## zinc-blende silver(I) iodide
DD-r2SCANH with spin-orbit coupling results
calculated energy gap: 2.94 eV
measured: band gap = 2.8 eV (zincblende)

## Y₂Au₃Al₅ (space group Ibam)
r²SCAN results
crystal elongation from the Wulff construction: 1.03
Wulff shape flatness: 1.04
fractional area of the dominant set of symmetry-equivalent faces on the Wulff polyhedron: 30 %
Wulff-averaged surface energy: 1.308 J m⁻²
energy of formation of a 5 nm nanocrystal: -0.532 eV atom⁻¹
degree of sphericity of the equilibrium crystal habit: 0.95